Computed values

crystal, space group, case, functional, remark, mean atomic volume [A^3/atom]
VIr2Rh, P4/mmm, -, r2SCAN+SOC, -, 14
VNi2Si2, I4/mmm, -, r2SCAN+rVV10, -, 12
TaV2MoO6, R3, 7.5 GPa, vdW-DF-cx, doubtful: it relaxed to a cell whose proportions differ from the given one's by over 8%, 10
ordered In0.5Al0.5Sb, I-42d, -, r2SCAN, -, 32
Cd3HgS3Te, P3m1, -, Stillinger-Weber (force field), -, 27
C15 LaCo2, Fd-3m, -, MACE-MPA-0 (machine-learned potential), -, 16
In5GaP4Sb2, C222, -, LDA, -, 27
SiSSe, Cmmm, 2 GPa, r2SCAN+D3(BJ), -, 22
CdThBr6, C2/m, -, rVV10, -, 34
PbCd2SeS2, Cm, -, PET-OMAD-S (machine-learned potential), -, 29
TlAt, Fm-3m, -, r2SCAN+rVV10, -, 44
ordered Sn2.5Ge0.5C2, I-4, -, r2SCAN, -, 18
PbCd3Se2Te2, Cm, -, r2SCAN, -, 33
Ti2NbC2, C2/c, -, PBEsol, -, 12
Al2NP, Cm, uniaxial strain ε = -3% along [100], PET-OMAD-S (machine-learned potential), -, 14
Ga7P2As2Sb3, R3m, -, HSE06, -, 25